* Rb3TcH6 (Fm-3m): r2SCAN meta-GGA isotropic shear modulus μ (Hill approximation) 14.38 GPa, E_VRH 35.91 GPa, stiffness matrix element C11 50.86 GPa, stiffness matrix element C12 10.28 GPa, stiffness matrix element C44 11.39 GPa, Voigt-Reuss-Hill Poisson ratio ν_VRH 0.249
* SnTi2S3Se3 (#156): r²SCAN+rVV10 volume 22 Å^3/atom